We ran r²SCAN+rVV10 on Ta2CBr2 (R-3m, no. 166) and found that its volume per atom is 17.4 Å3/atom.
When diantimony pentoxide (I-4, no. 82) is calculated with r2SCAN meta-GGA, the formation energy from the elements is -1.22 eV atom⁻¹. Measurements on Sb2O5 (C2/c) find a formation enthalpy of -1.439 eV/atom (298 K).
When AlCrO3 (R-3) (double counting: following, kelvin: 600) is calculated with PBEsol+DMFT at 600 K, the DMFT magnetic-ion character of the band-edge states (lesser of the two edge values, 0 if there is no gap or a broad band defines it) is 74 %.
We ran r²SCAN+rVV10 on CrV3O5F (P1, no. 1) and found that its maximum atomic magnetic moment μ_max is 2.31 Bohr magnetons, its spontaneous magnetization is 0.00 T and its energy change from FM to the most stable non-FM ordering is -50 meV per magnetic atom.
When KFe3F7 (R-3, no. 148) is calculated with r²SCAN+U+rVV10 (remark: the magnetic order is undecided), the maximum atomic magnetic moment μ_max is 3.42 Bohr magnetons, the spontaneous magnetization is 0.80 T and the energy change from FM to the most stable non-FM ordering is 0.0 meV per magnetic atom.
When NaLi2Bi (Fm-3m, no. 225) is calculated with HSE06 hybrid DFT, the formation energy from the elements is -0.59 eV atom⁻¹.
When MnAlO3 (Pna21, no. 33) is calculated with r2SCAN meta-GGA, the formation energy from the elements is -2.64 eV atom⁻¹.
We ran rev-vdW-DF2 on S2O3Cl4 (P1, no. 1) and found that its calculated density is 2.13 g/cm3.
When Co2PtAl4 (P4/mmm, no. 123) is calculated with DFT (PBE), the maximum atomic magnetic moment μ_max is 0.51 Bohr magnetons, the spontaneous magnetization is 0.09 T, the magnitude of the spin polarisation P at the Fermi energy is 16 % and the energy change from FM to the most stable non-FM ordering is 1 meV per magnetic atom.
We ran HSEsol on Sr2ZnO2Br2 (P21/m) and found that its net spin moment is 0.00 μB/atom.
When RbBaAlF6 (P3m1, no. 156) is calculated with r²SCAN+rVV10, the net spin moment is 0.00 μB/atom.
When EuPt5InP2 (P4/mmm) is calculated with r2SCAN meta-GGA, the net spin moment is 0.00 μB/atom.
When mercury chromite (Fd-3m, no. 227) is calculated with DFT (PBE), the formation energy from the elements is -1.47 eV atom⁻¹.
When YFe(BO3)2 (R-3) is calculated with r²SCAN+U, the volume per atom is 10.4 Å3/atom.
We ran r2SCAN meta-GGA on ThMn2Be2 (I4/mmm, no. 139) and found that its volume per atom is 16.5 Å3/atom.
When La2Ti3O9 (Cmmm) is calculated with r2SCAN meta-GGA, the formation energy from the elements is -3.54 eV atom⁻¹.